Simulation summary

crystal	case	method	remark	magnitude of the difference between its faces' vacuum levels [eV]
unsupported (-101) nanosheet comprising 8 cationic layers of m-HfO₂ (P21/c)	with 1 adsorbed H₂O per face in a 35 Å² surface unit cell	PBEsol on r2SCAN+rVV10 geometries	not checked against measurements; sensitive to the arrangement of H	0.01
unsupported (111) nanosheet comprising 5 cationic layers of m-ZrO₂ (P21/c)	with 3 adsorbed NH₃ per face in a 49 Å² surface unit cell	PBEsol on r2SCAN+rVV10 geometries	not checked against measurements; sensitive to the arrangement of H	0.00
free-standing (110) slab of polar orthorhombic (Pca21) Hf₀.₅Zr₀.₅O₂ with 8 cation layers	c as the polar axis, Hf layers alternating with Zr layers, each surface carrying 1 adsorbed NH₃ per 37 Å²	PBEsol on r2SCAN+rVV10 geometries	not checked against measurements; sensitive to the arrangement of H	0.01